r2SCAN+U predicts that V$_{2}$CoCaO$_{5}$ in C222$_{1}$, #20 has a largest atomic moment of 2.53 μB, a magnetisation of 0.00 T and a lead of parallel spins over the best other order of -4 meV per magnetic atom.
r2SCAN+D4 gives SiOCl$_{2}$ in P-1, #2 a formation energy of -1.97 eV/atom.